DFT results

We ran DFT (PBEsol) on a single adatom of Hf at a step of type A (square microfacet) on Ti(0001) (remark: the same calculation in r2SCAN+rVV10 missed its lab check on metal adatoms) and found that its adsorption energy at the base of the step, with respect to an isolated atom (negative means binding) is -6.669 eV.
We ran r²SCAN+rVV10 on an isolated Ir adatom at the B-type step (triangular microfacet) on Os(0001) (remark: this method missed its lab check on metal adatoms) and found that its adsorption energy at the base of the step, with respect to an isolated atom (negative means binding) is -7.050 eV.
We ran RPBE on an isolated Pd adatom at the B-type step (triangular microfacet) on Au(111) (remark: the same calculation in r2SCAN+rVV10 missed its lab check on metal adatoms) and found that its adsorption energy at the base of the step, with respect to an isolated atom (negative means binding) is -2.680 eV.
We ran r²SCAN+rVV10 on a single Ir adatom at a B step (with a triangular microfacet) of fcc Co(111) (remark: this method missed its lab check on metal adatoms; the adatom is metastable, as it's lower once it enters or rearranges the surface) and found that its adsorption energy at the base of the step, with respect to an isolated atom (negative means binding) is -6.971 eV.
When an isolated Au adatom at the B-type step (triangular microfacet) on Pt(111) is calculated with DFT (PBEsol) (remark: the same calculation in r2SCAN+rVV10 missed its lab check on metal adatoms), the adsorption energy at the base of the step, with respect to an isolated atom (negative means binding) is -3.795 eV.
We ran RPBE on a single adatom of Mo at a step of type A (square microfacet) on Pd(111) (remark: the same calculation in r2SCAN+rVV10 missed its lab check on metal adatoms; the adatom is metastable, as it's lower once it enters or rearranges the surface; functionals disagree on its spin; the slab's magnetism may be an artefact) and found that its adsorption energy at the base of the step, with respect to an isolated atom (negative means binding) is -4.596 eV.
We ran RPBE on a single adatom of Ru at a step of type A (square microfacet) on Re(0001) (remark: the same calculation in r2SCAN+rVV10 missed its lab check on metal adatoms) and found that its adsorption energy at the base of the step, with respect to an isolated atom (negative means binding) is -6.434 eV.
When a single Mg adatom at a close-packed step of Ir(100) is calculated with RPBE (remark: the same calculation in r2SCAN+rVV10 missed its lab check on metal adatoms), the adsorption energy at the base of the step, with respect to an isolated atom (negative means binding) is -3.261 eV.
We ran r²SCAN+rVV10 on an isolated Pd adatom at a close-packed step edge of Al(100) (remark: this method missed its lab check on metal adatoms) and found that its adsorption energy at the base of the step, with respect to an isolated atom (negative means binding) is -5.575 eV.
We ran DFT (PBEsol) on an isolated W adatom at the B-type step (triangular microfacet) on Zr(0001) (remark: the same calculation in r2SCAN+rVV10 missed its lab check on metal adatoms; the adatom is metastable, as it's lower once it enters or rearranges the surface) and found that its adsorption energy at the base of the step, with respect to an isolated atom (negative means binding) is -7.684 eV.
When a single adatom of Mn at a step of type A (square microfacet) on Ru(0001) is calculated with DFT (PBEsol) (remark: the same calculation in r2SCAN+rVV10 missed its lab check on metal adatoms), the adsorption energy at the base of the step, with respect to an isolated atom (negative means binding) is -4.839 eV.
We ran RPBE on an isolated Pd adatom at a close-packed step edge of Mo(110) (remark: the same calculation in r2SCAN+rVV10 missed its lab check on metal adatoms) and found that its adsorption energy at the base of the step, with respect to an isolated atom (negative means binding) is -4.001 eV.